{"formula": "A15 GaV3", "xc": "GGA-PBEsol", "remark": "doubtful: it includes the strain energy of another functional's geometry", "formation energy per atom [eV per atom]": -0.19}
{"formula": "trigonal ordered SnS1.5Se0.5", "sg": "P3m1", "xc": "vdW-DF2", "calculated largest gap near EF [eV]": 0.611, "calculated HOMO-LUMO gap [eV]": 0.611}
{"formula": "trigonal Zn2SrSb2(11-20) surface", "sg": "P-3m1", "case": "9.1 Å film", "xc": "GGA-PBE", "ionization potential (IP) [eV]": 3.81}
{"formula": "t-HfO2(100) surface", "case": "5.3 Å film", "xc": "vdW-DF-cx", "remark": "doubtful: it includes the strain energy of another functional's geometry", "surface energy per unit area [J/m2]": 2.16}
{"formula": "tetragonal Ga2InP3", "sg": "I-4m2", "case": "neutral indium vacancy, 30-atom cell", "xc": "r²SCAN", "mean outward displacement of first-shell atoms from the defect site [Å]": -0.283, "maximum displacement of a host atom from its unrelaxed position [Å]": 0.336}
{"formula": "cubic Sn2CaBaO6", "sg": "Fm-3m", "xc": "GGA-PBE", "atomic volume [A^3/atom]": 14.0}
{"formula": "orthorhombic Ir2MoNbSi2", "sg": "Pmc2_1", "xc": "GGA-PBE", "DOS within ~0.4 eV of EF [states/eV per atom]": 0.531, "spin polarisation in the vicinity of the Fermi level [%]": 3.59, "largest local spin magnetic moment μ_spin [Bohr magnetons]": 0.398}
{"formula": "rock-salt NaBr", "sg": "Fm-3m", "xc": "GGA-PBE", "calculated minimum vertical band gap [eV]": 4.215, "lab value": "band gap 7.5 eV (NaCl structure)"}